According to DFT (r2SCAN), the 99Ru Mössbauer parameters of DyRu3B2 (P6/mmm) has an isomer shift against Ru metal (Ru) of -0.16 mm/s, a quadrupole coupling (Ru) of -0.52 mm/s, a field gradient Vzz (Ru) of -6.75 ×10²¹ V/m² and a field gradient's asymmetry (Ru) of 0.78. At the r2SCAN shifted to the HSE06 gap level, Sr2SmCu2TaO8 (P4/mmm, no. 123) shows a refractive index at 589 nm (across c) of 2.48 and a refractive index at 589 nm (along c) of 2.10.